DFT results

[DFT-PBEsol] PbRuO4 (space group Cmmm), at 12 GPa: net moment = 0.00 μB per atom
[DFT-PBEsol] AlCoRuTa (space group Pmmm, no. 47): net moment = 0.16 μB per atom
[DFT-PBEsol] ReFeAs (space group P-62m): net moment = 0.09 μB per atom
[rev-vdW-DF2] VMnFe4 (space group P-6m2), +3% biaxial strain in the (0001) plane, other dimensions held (remark: doubtful): net moment = 1.22 μB per atom
[DFT-r2SCAN] Ca2F6Ni (space group Cmce, no. 64): net moment = 0.22 μB per atom
[rev-vdW-DF2] LiO6TiV2 (space group Cm, no. 8): net moment = 0.30 μB per atom
[RPBE] Br4FeMn, two-dimensional crystal, +2% uniaxial strain in its plane, at right angles to a shortest lattice vector: net moment = 1.50 μB per atom
[DFT-PBE] Cu2MnPbS4 (space group I-42m, no. 121): net moment = 0.38 μB per atom